Relaxed structures from a DFT study of interstitial O near the interface of SiO2 on the polar faces of Al0.25Ga0.75N

They can include metastable forms and reference structures, such as a clean host or a free molecule. Learned potentials proposed many of the starting structures, and made any amorphous part.

A periodic cell (Al20Ga59H6N75O74Si33, charge +2, net moment 2 μB), relaxed in r2SCAN:
267
Lattice="11.4786 0 0 -0.4415 11.4701 0 0.8757 -0.6175 24.9292" pbc="T T T"
N 8.508 7.146 0.504
N 2.294 8.818 0.47
N 5.446 7.985 0.567
N 9.412 4.136 0.672
N 6.257 4.879 0.725
N 3.312 5.735 0.696
N 0.156 6.43 0.684
N 7.22 1.885 0.828
N 1.048 3.393 0.834
N 10.76 9.546 0.85
N 7.79 10.351 0.802
N 4.578 11.03 0.812
N 1.895 0.421 0.854
N 10.39 1.123 0.908
N 4.134 2.69 0.926
Ga 10.302 7.694 1.242
Ga 4.044 9.124 1.193
Ga 11.157 4.686 1.332
Ga 8.046 5.381 1.261
Al 5.048 6.173 1.32
Ga 1.896 6.993 1.266
Ga 7.246 8.518 1.267
Al 1.049 10.067 1.273
Ga 6.898 0.106 1.407
Ga 3.638 0.936 1.436
Al 0.594 1.662 1.449
Ga 9.03 2.382 1.383
Ga 2.794 3.994 1.404
Al 9.508 10.853 1.425
Ga 5.913 3.167 1.483
N 8.042 5.446 3.24
N 5.015 6.241 3.236
N 1.984 7.017 3.247
N 10.281 7.721 3.213
N 7.146 8.498 3.225
O 4.098 9.153 3.249
N 1.133 9.988 3.195
N 6.783 0.081 3.315
N 3.717 0.857 3.343
N 0.635 1.642 3.312
N 8.977 2.399 3.328
N 2.818 4.002 3.339
N 11.178 4.687 3.275
N 9.45 10.793 3.297
N 5.911 3.203 3.394
Ga 1.921 0.326 3.93
Ga 10.329 1.125 3.94
Ga 9.402 4.207 3.932
Al 6.329 4.977 3.918
Al 3.271 5.75 3.907
Ga 0.158 6.472 3.892
Ga 8.522 7.219 3.897
Al 5.473 7.946 3.904
Al 2.334 8.738 3.922
Ga 10.785 9.498 3.875
Ga 7.688 10.261 3.948
Ga 7.23 1.905 3.993
Ga 4.128 2.697 3.985
Ga 1.037 3.437 3.955
Ga 4.614 11.149 4.01
N 1.937 0.343 5.85
N 6.325 4.98 5.808
N 3.241 5.762 5.802
N 8.524 7.254 5.843
N 5.416 8.037 5.777
N 2.417 8.746 5.807
N 10.785 9.517 5.813
N 10.322 1.116 5.865
N 7.193 1.842 5.909
N 4.119 2.657 5.901
N 1 3.449 5.878
N 9.446 4.216 5.87
N 0.191 6.456 5.85
N 7.63 10.312 5.883
N 4.604 11.009 5.904
Al 1.932 6.98 6.44
Al 6.787 0.094 6.525
Ga 3.687 0.858 6.524
Ga 0.613 1.633 6.506
Ga 8.99 2.403 6.483
Ga 5.904 3.198 6.52
Ga 2.779 3.97 6.484
Al 11.187 4.7 6.472
Ga 8.084 5.468 6.531
Ga 5.012 6.243 6.529
Ga 10.307 7.748 6.481
Ga 7.187 8.51 6.529
Al 4.145 9.251 6.49
Ga 1.055 10.036 6.497
Ga 9.445 10.786 6.478
N 11.187 4.674 8.348
N 1.933 6.968 8.325
N 6.764 0.111 8.402
N 0.653 1.582 8.435
N 8.98 2.388 8.39
N 2.812 3.927 8.406
N 10.283 7.778 8.419
N 4.18 9.238 8.383
N 1.073 10.098 8.443
N 9.445 10.771 8.402
N 3.676 0.892 8.454
N 5.869 3.234 8.457
N 8.038 5.45 8.475
N 5.062 6.253 8.507
N 7.136 8.487 8.476
Ga 10.312 1.105 9.009
Al 4.118 2.686 8.972
Ga 9.421 4.171 9.043
Ga 0.125 6.469 8.971
Ga 2.381 8.758 8.957
Ga 7.667 10.287 9.041
Al 1.96 0.375 9.091
Ga 7.213 1.916 9.059
Ga 1.031 3.397 9.069
Ga 3.271 5.695 9.063
Ga 8.521 7.244 9.132
Ga 10.783 9.542 9.118
Ga 4.564 11.05 9.07
Al 6.324 4.958 9.16
Al 5.425 8.014 9.182
N 4.085 2.737 10.798
N 10.3 1.122 10.904
N 9.432 4.108 10.947
N 0.156 6.494 10.889
N 2.361 8.688 10.881
N 7.698 10.295 10.949
N 1.997 0.398 11.028
N 7.253 1.921 11
N 0.991 3.312 11.006
N 3.201 5.729 11.036
N 4.532 11.031 11.043
N 6.315 4.939 11.111
N 8.537 7.25 11.066
N 10.832 9.585 11.107
Al 1.873 6.958 11.244
N 5.343 8.084 11.162
Ga 6.796 0.118 11.557
Ga 3.811 1.018 11.563
Al 0.55 1.54 11.597
Al 9.022 2.374 11.588
Ga 5.817 3.09 11.604
Ga 11.196 4.675 11.55
Ga 1.185 10.061 11.632
Ga 9.436 10.836 11.591
Ga 2.747 3.898 11.68
Ga 8.16 5.413 11.686
Ga 7.218 8.544 11.719
Al 3.943 9.342 11.684
Ga 4.973 6.22 11.827
Ga 10.332 7.745 11.775
O 5.044 1.96 13.04
O 2.631 9.772 13.12
O 11.703 0.928 13.203
H 2.797 3.795 13.196
O 6.939 -0.056 13.325
O 9.309 2.124 13.274
O 11.386 5.14 13.286
H 10.534 7.857 13.288
O 8.689 5.252 13.396
O 7.506 8.913 13.488
O 4.968 6.031 13.646
O 9.075 11.026 13.767
Si 10.289 1.071 13.992
Si 7.483 10.406 14.081
Si 10.076 5.229 14.213
O 3.237 7.697 14.593
Si 5.175 2.272 14.654
Si 2.981 9.283 14.687
O 6.357 3.409 14.762
O 4.386 10.035 14.874
Si 4.107 6.363 14.972
O 3.701 2.721 15.143
O 10.131 3.987 15.238
O 10.087 6.541 15.199
O 2.966 5.236 15.26
O 10.615 1.446 15.526
O 5.58 1.017 15.572
O 6.884 10.472 15.599
O 1.128 3.237 15.701
Si 2.661 3.749 15.832
O 1.895 9.563 15.848
O 7.729 5.585 15.898
Si 5.329 10.914 15.854
Si 11.045 2.947 16.036
Si 7.09 4.072 16.064
O 5.004 6.607 16.342
Si 8.925 6.658 16.299
O 8.615 8.259 16.523
O 10.915 9.631 16.636
O 8.095 3.002 16.748
O 5.881 4.28 17.131
Si 0.956 9.398 17.174
Si 9.469 9.378 17.34
O 4.757 10.576 17.325
O 2.955 3.768 17.401
O 10.587 3.056 17.6
O 8.638 10.749 17.613
Si 5.547 5.773 17.663
O 9.431 6.176 17.765
O 1.078 7.943 17.924
Si 9.028 2.96 18.084
O 1.379 10.545 18.265
O 6.877 6.279 18.502
Si 3.092 4.61 18.749
O 4.345 5.641 18.73
O 9.864 8.901 18.849
Si 5.307 -0.445 18.872
Si 8.436 0.027 18.914
O 8.837 1.578 18.888
Si 8.383 5.767 18.932
O 1.78 5.533 18.975
O 6.859 -0.111 19.059
O 8.53 4.155 19.08
O 4.449 0.908 19.152
Si 1.355 7.059 19.275
Si 1.62 -0.368 19.786
O 3.337 3.445 19.833
O 4.402 9.73 19.773
O 2.051 1.174 20.009
Si 3.529 1.87 20.101
O 2.576 7.781 20.06
Si 9.895 9.831 20.182
O 11.122 10.875 20.223
O 8.863 6.472 20.31
O 11.544 6.916 20.271
O 8.561 10.738 20.254
Si 3.221 9.11 20.694
O 2.082 10.249 20.831
Si 10.15 7.121 21.043
O 9.951 8.711 21.337
O 4.262 1.932 21.548
O 5.867 -0.096 21.71
O 3.666 8.734 22.239
Si 5.272 1.163 22.519
O 10.138 6.449 22.566
O 6.333 8.395 22.606
Ga 6.347 10.162 22.57
O 5.383 4.217 23.221
O 1.595 7.297 23.231
O 6.45 1.922 23.342
O 11.512 4.235 23.276
O 2.773 4.706 23.33
O 10.218 1.871 23.386
O 8.813 4.072 23.363
O 7.442 6.166 23.407
O 7.834 10.796 23.354
O 1.609 0.874 23.485
O 4.69 6.645 23.507
Si 2.716 8.381 23.521
Ga 1.197 5.557 23.646
O 8.73 8.267 23.638
O 10.407 10.306 23.632
O 4.222 0.515 23.657
Ga 7.045 3.706 23.687
Si 8.995 6.674 23.684
Si 6.206 7.219 23.651
O 1.985 9.832 23.728
Ga 11.34 0.568 23.849
Si 10.236 3.424 23.779
Si 4.221 5.095 23.816
Si 2.769 -0.078 24.005
Si 8.927 9.813 23.957
N 5.375 10.207 24.46
H 8.043 1.238 24.731
H 1.946 2.765 24.737
H 5.103 2.06 24.838
H 11.592 9.019 24.757

A periodic cell (Al20Ga59H6N75O74Si33, charge +1, net moment 1 μB), relaxed in r2SCAN:
267
Lattice="11.4786 0 0 -0.4415 11.4701 0 0.8757 -0.6175 24.9292" pbc="T T T"
N 2.236 8.871 0.227
N -0.001 6.413 0.5
N 8.433 7.194 0.452
Ga 4.095 9.35 0.496
N 9.359 4.14 0.616
N 4.63 11.163 0.555
N 6.192 4.889 0.723
N 3.239 5.747 0.675
N 5.392 7.875 0.673
N 1.873 0.386 0.828
N 1.027 3.395 0.84
N 10.769 9.553 0.85
N 7.769 10.315 0.821
N 10.363 1.124 0.922
N 7.207 1.897 0.863
Ga 1.769 7.053 0.91
N 4.095 2.716 0.961
Ga 7.998 5.395 1.214
Ga 10.242 7.704 1.192
Ga 3.718 0.868 1.319
Ga 11.113 4.685 1.265
Ga 7.174 8.511 1.311
Al 1.07 10.045 1.287
Ga 6.796 0.085 1.373
Al 0.589 1.649 1.44
Ga 9.003 2.387 1.389
Ga 2.757 4.018 1.446
Al 4.965 6.163 1.401
Al 9.488 10.844 1.432
Ga 5.888 3.166 1.5
N 1.426 6.969 2.783
N 11.113 4.599 3.223
N 8.054 5.437 3.213
N 10.19 7.735 3.173
N 1.195 9.976 3.201
N 6.819 0.092 3.308
N 3.751 0.851 3.292
N 0.653 1.64 3.306
N 8.978 2.374 3.333
N 5.088 6.209 3.306
N 7.134 8.505 3.255
N 9.482 10.78 3.304
N 5.923 3.199 3.413
N 2.825 4.027 3.383
O 4.243 9.324 3.497
N 2.487 7.17 3.598
Ga -0.056 6.385 3.838
Ga 1.966 0.347 3.9
Ga 10.348 1.115 3.929
Ga 1.036 3.441 3.946
Ga 9.373 4.165 3.919
Al 6.375 4.96 3.935
Ga 8.472 7.222 3.892
Al 5.454 7.984 3.933
Ga 10.825 9.475 3.857
Ga 7.701 10.27 3.937
Ga 7.236 1.88 3.983
Ga 4.135 2.661 3.967
Al 2.547 8.94 4.014
Ga 4.658 11.143 4.007
Al 3.438 5.671 4.074
N 1.972 0.354 5.838
N 6.379 4.965 5.83
N 0.221 6.446 5.783
N 8.555 7.246 5.844
N 5.455 8.02 5.829
N 10.824 9.513 5.803
N 10.354 1.113 5.862
N 7.231 1.843 5.914
N 4.151 2.644 5.901
N 1.031 3.449 5.876
N 9.48 4.212 5.864
N 3.333 5.71 5.929
N 2.469 8.809 5.894
N 7.661 10.312 5.887
N 4.652 11.038 5.936
Al 1.988 6.99 6.363
Al 6.822 0.101 6.529
Ga 3.729 0.851 6.526
Ga 0.645 1.632 6.492
Ga 9.022 2.4 6.475
Ga 5.936 3.187 6.517
Ga 2.814 3.935 6.514
Al 11.222 4.699 6.457
Ga 8.128 5.46 6.536
Ga 10.346 7.744 6.457
Ga 7.224 8.508 6.532
Al 4.21 9.276 6.521
Ga 1.084 10.056 6.505
Ga 9.476 10.78 6.46
Ga 5.09 6.238 6.583
N 11.224 4.677 8.338
N 1.965 6.968 8.29
N 6.808 0.115 8.414
N 0.687 1.583 8.43
N 9.02 2.389 8.39
N 2.842 3.912 8.434
N 10.323 7.774 8.402
N 4.232 9.242 8.415
N 9.483 10.77 8.394
N 3.709 0.893 8.466
N 5.903 3.231 8.465
N 8.078 5.447 8.484
N 7.182 8.486 8.487
N 1.103 10.107 8.454
N 5.112 6.251 8.551
Ga 0.171 6.472 8.949
Ga 2.418 8.755 8.927
Ga 10.35 1.104 8.999
Al 4.156 2.681 8.982
Ga 9.463 4.172 9.038
Ga 3.302 5.697 9.041
Ga 7.708 10.287 9.033
Al 1.994 0.38 9.088
Ga 7.252 1.918 9.054
Ga 1.061 3.395 9.068
Ga 8.565 7.242 9.123
Ga 10.818 9.54 9.101
Ga 4.604 11.056 9.07
Al 6.366 4.951 9.171
Al 5.472 8.015 9.196
N 4.126 2.736 10.811
N 10.341 1.122 10.9
N 9.474 4.109 10.947
N 0.196 6.494 10.873
N 2.401 8.687 10.862
N 7.738 10.295 10.946
N 2.031 0.4 11.03
N 7.295 1.922 11
N 1.025 3.314 11.008
N 3.238 5.73 11.03
N 4.572 11.033 11.047
N 6.357 4.935 11.123
N 8.582 7.247 11.061
N 10.868 9.583 11.095
Al 1.913 6.959 11.222
N 5.387 8.085 11.173
Ga 6.836 0.118 11.545
Ga 11.236 4.682 11.544
Ga 3.846 1.013 11.556
Al 0.588 1.545 11.595
Al 9.062 2.375 11.581
Ga 5.86 3.087 11.608
Ga 1.222 10.055 11.602
Ga 9.477 10.836 11.572
Ga 2.785 3.902 11.673
Ga 8.201 5.413 11.681
Ga 7.264 8.542 11.71
Al 3.981 9.341 11.669
Ga 5.01 6.219 11.819
Ga 10.375 7.744 11.762
O 5.099 1.961 13.046
O 2.682 9.766 13.102
O 11.745 0.955 13.209
H 2.827 3.803 13.191
O 6.979 -0.067 13.314
O 9.342 2.133 13.272
O 11.418 5.161 13.28
H 10.589 7.858 13.275
O 8.72 5.26 13.397
O 7.573 8.908 13.477
O 5.006 6.039 13.642
O 9.121 11.036 13.761
Si 10.326 1.083 13.988
Si 7.536 10.403 14.06
Si 10.11 5.249 14.209
O 3.279 7.706 14.606
Si 5.224 2.274 14.655
Si 3.008 9.289 14.672
O 6.397 3.42 14.771
O 4.4 10.056 14.894
Si 4.147 6.369 14.966
O 3.745 2.717 15.137
O 10.174 4.01 15.237
O 10.111 6.564 15.193
O 3.007 5.239 15.251
O 10.644 1.463 15.524
O 5.638 1.023 15.575
O 6.935 10.462 15.573
O 1.168 3.241 15.689
Si 2.704 3.749 15.816
O 1.87 9.561 15.788
Si 5.39 10.917 15.842
O 7.757 5.598 15.897
Si 11.084 2.962 16.029
Si 7.129 4.084 16.07
O 5.043 6.608 16.337
Si 8.947 6.679 16.292
O 8.613 8.273 16.517
O 10.881 9.68 16.602
O 8.142 3.022 16.752
O 5.922 4.287 17.142
Si 0.927 9.409 17.113
Si 9.447 9.41 17.332
O 4.887 10.567 17.329
O 3.003 3.768 17.383
O 10.635 3.08 17.595
O 8.592 10.762 17.627
Si 5.581 5.782 17.663
O 9.461 6.201 17.757
O 1.016 7.942 17.848
Si 9.077 2.983 18.088
O 1.388 10.552 18.189
O 6.907 6.292 18.503
Si 3.115 4.626 18.723
O 4.372 5.654 18.721
O 9.872 8.927 18.83
Si 5.359 -0.424 18.867
O 8.895 1.604 18.891
O 1.796 5.549 18.904
Si 8.419 5.793 18.929
Si 8.455 0.062 18.954
O 4.451 0.914 19.063
O 8.579 4.182 19.079
O 6.876 -0.011 19.155
Si 1.348 7.073 19.199
Si 1.646 -0.346 19.706
O 3.355 3.464 19.812
O 4.448 9.753 19.75
O 2.062 1.203 19.914
O 2.585 7.833 19.908
Si 3.545 1.877 20.024
O 11.569 6.897 20.236
Si 9.934 9.861 20.163
O 11.156 10.907 20.159
O 8.89 6.515 20.299
O 8.617 10.775 20.262
Si 3.238 9.123 20.618
O 2.121 10.284 20.738
Si 10.189 7.151 21.027
O 10.048 8.741 21.31
O 4.301 1.891 21.454
O 5.74 -0.27 22.017
O 3.581 8.643 22.147
Si 5.199 1.153 22.538
O 10.128 6.498 22.563
O 11.405 4.184 23.122
O 1.426 7.335 23.114
O 6.446 1.846 23.331
O 5.256 4.023 23.262
O 8.708 4.049 23.328
O 2.684 4.775 23.299
O 7.411 6.265 23.28
O 10.118 1.843 23.368
O 4.745 6.504 23.413
Si 2.54 8.439 23.38
O 8.268 -0.555 23.477
O 1.522 0.949 23.522
Ga 1.034 5.559 23.493
O 8.616 8.347 23.504
O 5.873 8.7 23.533
O 1.896 9.931 23.521
Ga 6.083 10.529 23.466
Si 8.951 6.774 23.643
O 10.372 10.303 23.642
O 4.103 0.655 23.695
Si 10.143 3.406 23.722
Ga 6.968 3.633 23.712
Si 4.162 5.026 23.796
Si 6.163 7.15 23.809
Ga 11.264 0.577 23.869
Si 2.681 -0.033 23.994
Si 8.882 9.847 23.985
H 1.959 2.75 24.745
H 8.058 1.255 24.767
H 11.599 9.053 24.759
H 5.033 2.136 24.874

A periodic cell (Al20Ga59H6N75O74Si33, charge +1, net moment 1 μB), relaxed in r2SCAN:
267
Lattice="11.4786 0 0 -0.4415 11.4701 0 0.8757 -0.6175 24.9292" pbc="T T T"
N 2.262 8.882 0.193
N 3.345 5.623 0.468
N 0.129 6.44 0.549
N 8.478 7.191 0.458
Ga 4.122 9.35 0.469
N 4.649 11.159 0.548
N 5.402 7.863 0.65
N 9.409 4.161 0.65
N 6.222 4.877 0.702
N 1.88 0.386 0.822
N 1.035 3.394 0.839
Ga 1.953 7.008 0.785
N 10.776 9.554 0.847
N 7.778 10.311 0.823
N 10.375 1.121 0.928
N 7.239 1.894 0.871
N 4.129 2.678 0.946
Ga 8.017 5.396 1.219
Ga 10.299 7.699 1.198
Ga 3.729 0.847 1.32
Ga 11.167 4.719 1.302
Ga 7.186 8.501 1.306
Al 1.075 10.048 1.27
Ga 6.807 0.082 1.374
Al 0.599 1.649 1.444
Ga 9.029 2.398 1.401
Ga 2.793 3.991 1.387
Al 4.967 6.137 1.362
Al 9.492 10.844 1.436
Ga 5.91 3.16 1.49
N 2.451 6.757 2.579
N 8.051 5.444 3.219
N 10.242 7.731 3.186
N 1.148 9.987 3.189
N 6.78 0.068 3.311
N 3.739 0.823 3.289
N 0.64 1.651 3.309
N 8.989 2.401 3.343
N 2.83 3.984 3.34
N 11.184 4.714 3.261
N 5.062 6.21 3.292
N 7.122 8.498 3.254
N 9.457 10.788 3.308
N 5.924 3.196 3.404
O 4.096 9.189 3.514
N 1.854 7.096 3.775
Ga 1.95 0.349 3.898
Ga 10.34 1.123 3.937
Ga 1.049 3.451 3.945
Ga 9.404 4.205 3.922
Al 6.352 4.964 3.933
Al 3.321 5.715 3.942
Ga 8.485 7.224 3.891
Al 5.434 7.957 3.933
Ga 10.796 9.495 3.869
Ga 7.68 10.265 3.941
Ga 7.229 1.877 3.979
Ga 4.136 2.65 3.953
Ga 0.008 6.478 3.991
Ga 4.606 11.076 3.994
Al 2.374 8.876 4.067
N 1.949 0.344 5.837
N 6.36 4.96 5.827
N 8.534 7.248 5.846
N 5.433 8.014 5.827
N 10.794 9.511 5.817
N 10.338 1.112 5.867
N 7.212 1.832 5.909
N 4.135 2.636 5.889
N 1.013 3.452 5.878
N 9.463 4.21 5.869
N 3.292 5.722 5.857
N 0.159 6.446 5.924
N 2.417 8.786 5.933
N 7.64 10.305 5.889
N 4.622 11.012 5.924
Al 1.955 6.964 6.417
Al 6.794 0.09 6.521
Ga 3.709 0.843 6.517
Ga 0.63 1.634 6.494
Ga 9 2.397 6.473
Ga 5.918 3.181 6.509
Ga 2.805 3.946 6.488
Al 11.193 4.683 6.496
Ga 8.105 5.459 6.536
Ga 10.3 7.757 6.511
Ga 7.195 8.501 6.534
Al 4.174 9.257 6.52
Ga 1.049 10.057 6.531
Ga 9.45 10.783 6.469
Ga 5.047 6.224 6.553
N 1.95 6.953 8.329
N 6.783 0.107 8.407
N 0.669 1.578 8.433
N 8.998 2.384 8.389
N 2.827 3.91 8.417
N 11.201 4.659 8.37
N 10.293 7.779 8.444
N 4.206 9.234 8.415
N 9.46 10.769 8.402
N 3.689 0.885 8.46
N 5.885 3.224 8.459
N 8.059 5.443 8.486
N 5.087 6.242 8.535
N 7.158 8.481 8.49
N 1.077 10.102 8.473
Ga 2.396 8.75 8.939
Ga 10.329 1.103 9.003
Al 4.136 2.675 8.973
Ga 0.142 6.463 8.964
Ga 7.684 10.282 9.036
Al 1.975 0.376 9.093
Ga 7.231 1.91 9.051
Ga 1.051 3.388 9.073
Ga 9.436 4.163 9.051
Ga 3.29 5.683 9.055
Ga 8.535 7.237 9.141
Ga 10.791 9.543 9.127
Ga 4.582 11.047 9.067
Al 6.344 4.947 9.163
Al 5.447 8.005 9.191
N 4.106 2.73 10.803
N 10.322 1.119 10.905
N 0.173 6.489 10.888
N 2.379 8.682 10.872
N 7.718 10.291 10.948
N 2.013 0.396 11.034
N 7.276 1.916 10.997
N 1.011 3.309 11.013
N 9.451 4.103 10.958
N 3.221 5.721 11.04
N 4.552 11.028 11.046
N 6.337 4.931 11.12
N 8.556 7.242 11.076
N 10.847 9.582 11.116
Al 1.893 6.952 11.222
N 5.365 8.079 11.172
Ga 6.815 0.114 11.546
Ga 11.217 4.675 11.549
Ga 3.827 1.009 11.552
Al 0.57 1.541 11.598
Al 9.041 2.369 11.587
Ga 5.841 3.084 11.601
Ga 1.204 10.053 11.612
Ga 9.454 10.835 11.584
Ga 2.769 3.893 11.681
Ga 8.179 5.407 11.692
Ga 7.239 8.539 11.715
Al 3.962 9.336 11.671
Ga 4.992 6.214 11.823
Ga 10.352 7.739 11.776
O 5.088 1.969 13.045
O 2.67 9.766 13.105
O 11.729 0.953 13.213
H 2.818 3.788 13.198
O 6.965 -0.064 13.315
O 9.324 2.129 13.279
O 11.406 5.149 13.286
H 10.563 7.852 13.288
O 8.708 5.258 13.405
O 7.551 8.909 13.481
O 4.997 6.04 13.647
O 9.107 11.034 13.765
Si 10.312 1.083 13.993
Si 7.521 10.405 14.062
Si 10.099 5.244 14.213
O 3.276 7.71 14.616
Si 5.217 2.282 14.653
Si 3.002 9.293 14.674
O 6.392 3.425 14.775
O 4.393 10.063 14.889
Si 4.142 6.372 14.973
O 3.739 2.723 15.141
O 10.163 4.005 15.243
O 10.106 6.56 15.197
O 3 5.243 15.259
O 10.636 1.462 15.529
O 5.631 1.031 15.572
O 6.925 10.468 15.577
O 1.162 3.243 15.694
Si 2.698 3.753 15.822
O 1.865 9.572 15.786
Si 5.379 10.925 15.839
O 7.753 5.598 15.905
Si 11.078 2.961 16.033
Si 7.124 4.083 16.076
O 5.042 6.609 16.343
Si 8.943 6.679 16.297
O 8.608 8.273 16.518
O 10.876 9.68 16.596
O 8.137 3.021 16.759
O 5.92 4.287 17.149
Si 0.922 9.418 17.109
Si 9.443 9.411 17.329
O 4.869 10.578 17.324
O 3 3.769 17.39
O 10.633 3.082 17.599
O 8.591 10.765 17.623
Si 5.581 5.783 17.669
O 9.46 6.203 17.76
O 1.021 7.953 17.846
Si 9.076 2.985 18.093
O 1.375 10.566 18.183
O 6.907 6.294 18.509
Si 3.115 4.631 18.727
O 4.372 5.657 18.727
O 9.871 8.931 18.826
Si 5.353 -0.406 18.859
Si 8.453 0.065 18.948
O 8.901 1.605 18.896
O 1.797 5.558 18.9
Si 8.419 5.795 18.934
O 6.872 0.005 19.136
O 4.447 0.931 19.063
O 8.579 4.184 19.084
Si 1.354 7.082 19.195
Si 1.634 -0.335 19.701
O 4.447 9.772 19.745
O 3.35 3.473 19.821
O 2.054 1.211 19.912
O 2.594 7.839 19.904
Si 3.538 1.885 20.028
O 11.576 6.911 20.231
Si 9.928 9.864 20.159
O 11.145 10.918 20.155
O 8.898 6.518 20.302
O 8.605 10.771 20.257
Si 3.237 9.138 20.607
O 2.11 10.288 20.728
Si 10.198 7.156 21.026
O 10.05 8.747 21.307
O 4.287 1.884 21.462
O 5.787 -0.246 21.998
O 3.592 8.678 22.139
Si 5.205 1.155 22.534
O 10.155 6.5 22.558
O 5.402 4.11 22.979
O 2.755 4.769 23.146
O 1.455 7.332 23.109
O 11.464 4.204 23.181
O 8.763 4.068 23.348
O 7.449 6.269 23.278
O 6.418 1.86 23.373
O 10.151 1.867 23.391
O 4.774 6.529 23.351
Si 2.552 8.456 23.366
O 8.293 -0.548 23.478
O 1.535 0.96 23.522
Ga 1.131 5.553 23.495
O 8.649 8.346 23.513
O 5.911 8.711 23.52
O 1.878 9.932 23.518
Ga 6.107 10.541 23.455
Si 4.255 4.992 23.617
Si 8.987 6.772 23.646
O 10.389 10.308 23.646
O 4.116 0.62 23.68
Ga 7.009 3.652 23.677
Si 10.192 3.426 23.757
Si 6.19 7.154 23.781
Ga 11.279 0.58 23.877
Si 2.684 -0.036 23.989
Si 8.899 9.848 23.988
H 1.925 2.743 24.742
H 8.094 1.25 24.775
H 11.592 9.051 24.756
H 5.107 2.073 24.861
